{"formula": "YMn4Al8", "sg": "I4/mmm", "xc": "r2SCAN", "maximum integrated spin magnetization within an atomic sphere [μB]": 2.74, "energy of the lowest competing magnetic order relative to the lowest altermagnetic order [meV per magnetic atom]": -67}
{"formula": "monoclinic C₃H₉Cl₂CuNO₂", "sg": "P2₁/c", "xc": "r2SCAN+rVV10", "EFG tensor eigenvalue V_zz for N [×10²¹ V/m²]": -6.84, "asymmetry parameter η of the N EFG tensor": 0.09, "magnitude of e²qQ/h at the N site [MHz]": 3.38, "N NQR frequency ν_NQR (highest line) [MHz]": 2.61, "EFG tensor eigenvalue V_zz for Cu [×10²¹ V/m²]": -14.2, "asymmetry parameter η of the Cu EFG tensor": 0.07}
{"formula": "Y3Fe6Co2Ni", "sg": "R-3m", "xc": "r2SCAN", "average Bader volume per Y atom [Å3]": 15.0, "average Bader volume per Fe atom [Å3]": 15.6, "average Bader volume per Co atom [Å3]": 14.9, "average Bader volume per Ni atom [Å3]": 17.6}
{"formula": "orthorhombic Nb₁₂SnSb₃", "sg": "Pmmm", "xc": "r2SCAN", "L* value": 80, "color coordinate a*": -1, "CIELAB b*": 1, "chroma (C*_ab)": 2}